Simulation summary

Q: What does r²SCAN+D3(BJ)-ATM give for P substituting for O in La2C2N4O (C2/c) (1 in 6)?
A: The net magnetic moment of the simulation cell (spin only) is 1 μB and the largest local magnetic moment (spin contribution) is 0.529 μB.

Task: estimate the PBEsol+DMFT result for Ga4Fe4N (I4/mmm).
Answer: long-time d-shell moment in the paramagnet (maximum over sites) 1.061 μB, max. instantaneous d moment 1.954 μB and m*/m_band 2.209

Task: estimate the r²SCAN+SOC result for the Pt5Al(1 1 0) surface (P4/mmm) (7.9 Å film) (remark: doubtful: it includes the strain energy of another functional's geometry).
Answer: γ_surf 1.94 J m⁻²

Task: estimate the DFT-r2SCAN result for the NaPSe3(0 1 0) surface (C2/m) (11.5 Å film).
Answer: γ_surf 0.21 J m⁻²

Task: estimate the DFT-r2SCAN result for a neutral Sc vacancy (V_Sc) (10-fold site) in Sc8AgGa2 (C2/m) (33-atom cell).
Answer: density of electronic states g(E) within roughly 0.4 eV on either side of the Fermi level 1.115 states/eV per atom

Task: estimate the HISS result for P substituting for S (site 4 of 10) in Hf2Zr2NbS10 (P3m1) (1 in 30).
Answer: density of electronic states g(E) within roughly 0.4 eV on either side of the Fermi level 0.231 states/eV per atom

Q: What does DFT-r2SCAN give for substitutional Br on the Se site (Br_Se) (next to 4 Ca) in BaCa2MgSe4 (Cmcm) (1 in 16)?
A: The ΔE_sub is 0.69 eV.

Task: estimate the r²SCAN+D3(BJ) result for a neutral Hg-on-S antisite in Hg4SSeTe2 (I-42m) (32-atom cell, from the pure elements).
Answer: energy of formation 1.94 eV

Task: estimate the vdW-DF2 result for the (11-20) surface of Hf2GaC (R-3m) (9.8 Å film).
Answer: density of electronic states g(E) within roughly 0.2 eV on either side of the Fermi level 0.635 states/eV per atom

Task: estimate the DFT-r2SCAN result for substitutional Bi on the Sb site (Bi_Sb) in Ni2AuInSb (P3m1) (1 in 6).
Answer: density of electronic states g(E) within roughly 0.4 eV on either side of the Fermi level 0.423 states/eV per atom

Task: estimate the DFT-PBEsol result for Rb2VF2Cl4 (C2/m).
Answer: bulk modulus 11 GPa

Task: estimate the DFT-r2SCAN result for a neutral Ti vacancy in Mg2TiRh4In (P4/mmm) (32-atom cell, from the pure elements).
Answer: energy of formation 4.80 eV